With PBEsol on HSE06 geometries, we obtain for a vanadium atom occupying a Si lattice site complexed with a C-on-Si antisite in 4H-CSi (P6₃mc) (4H polytype, charge 0, spin 1/2, on the quasi-cubic site of Si and the quasi-cubic site of Si, about C1 symmetry, nucleus: Si with 4 C at 1.87 to 1.89 Å, 3.14 Å from the atom with the most spin) (remark: the isotropic part lacks core polarization) a ²⁹Si Fermi contact term of -35.5 MHz and an axial spin-dipolar term b of the ²⁹Si A-tensor (A∥ = a_iso + 2b) of -2.27 MHz.
With harmonic transition-state theory on rev-vdW-DF2, we obtain for the reaction Ru(cyclo[C(C(CH3)2)CHCHC(CH3)CHCH])* → Ru* + cyclo[C(C(CH3)2)CHCHC(CH3)CHCH]* on Ru(0001) (remark: this method missed its lab check on barriers; an adsorbate's ring lies on the surface, and has nearly left its metal; the barrier may be too low, as DFT didn't follow the whole path) a log10(k_1/s⁻¹), forward step, T = 200 °C of 7.6, a log10(k_1/s⁻¹), forward step, T = 300 °C of 8.3 and a log10(k_1/s⁻¹), forward step, T = 400 °C of 8.8.